First-principles data

Task: estimate the LDA result for a 2H-AlP(11$\bar{2}$0) slab (7.7 Å film) (remark: doubtful: it includes the strain energy of another functional's geometry).
Answer: surface energy 0.98 J/m²

Q: What does LDA give for a D022 Al$_3$Ti(100) slab (5.8 Å film) (remark: doubtful: it includes the strain energy of another functional's geometry)?
A: The surface energy is 2.08 J/m².

Q: What does PBE give for an orthorhombic Al$_3$AsPSb(010) slab in Imm2, no. 44 (8.2 Å film)?
A: The surface energy is 0.64 J/m².

Task: estimate the PBEsol result for the (110) surface of KF in Fm-3m (11.3 Å film).
Answer: surface energy 0.42 J/m²

Task: estimate the LDA result for the (001) surface of BaAg2TiSe4 in I222 (8.4 Å film) (remark: doubtful: it includes the strain energy of another functional's geometry).
Answer: surface energy 0.40 J/m²

Task: estimate the PBEsol result for the (11-20) surface of Hf2N2S in P63/mmc (3.6 Å film).
Answer: surface energy 1.58 J/m²

Task: estimate the PBE+D3 result for a rhombohedral AsGaILi(11$\bar{2}$0) slab in R3m, no. 160 (6.2 Å film) (remark: doubtful: it includes the strain energy of another functional's geometry).
Answer: surface energy 0.51 J/m²

Task: estimate the r2SCAN result for an orthorhombic C$_3$HfNbTa(010) slab in Imm2, no. 44 (6.7 Å film).
Answer: surface energy 1.65 J/m²

Q: What does PBE give for a monoclinic Ge$_2$Si$_2$TiW(100) slab in C2, no. 5 (8.3 Å film) (remark: doubtful: it includes the strain energy of another functional's geometry)?
A: The surface energy is 1.42 J/m².

Q: What does r2SCAN give for an orthorhombic Mn$_2$P$_2$PtRu(100) slab in Pmn2$_1$, no. 31 (3.6 Å film) (remark: doubtful: it includes the strain energy of another functional's geometry)?
A: The surface energy is 1.52 J/m².

Task: estimate the r2SCAN result for the (001) surface of Au in Im-3m (11.6 Å film) (remark: doubtful: it includes the strain energy of another functional's geometry).
Answer: surface energy 1.22 J/m²
Experiment gives Au (fcc, Fm-3m) a mean surface energy of 1.4 J/m² (solid surface tension).

Q: What does LDA give for the (11-20) surface of AgInS2 in R-3m (3.8 Å film) (remark: doubtful: it includes the strain energy of another functional's geometry)?
A: The surface energy is 0.33 J/m².

Q: What does PBEsol give for an orthorhombic ordered W$_{0.5}$Mo$_{0.5}$Si$_2$(110) slab in Cmme, no. 67 (3.9 Å film)?
A: The surface energy is 2.81 J/m².

Q: What does PBE give for a tetragonal MoTaW(100) slab in I4mm, no. 107 (7.9 Å film) (remark: doubtful: it includes the strain energy of another functional's geometry)?
A: The surface energy is 3.82 J/m².

Q: What does MACE-MPA-0 (machine-learned potential) give for a trigonal FeMnNi(11$\bar{2}$0) slab in P3m1, no. 156 (4.9 Å film)?
A: The surface energy is 2.41 J/m².

Q: What does PBEsol give for the (110) surface of GaAlN2 in P4/mmm (18.6 Å film)?
A: The surface energy is 1.22 J/m².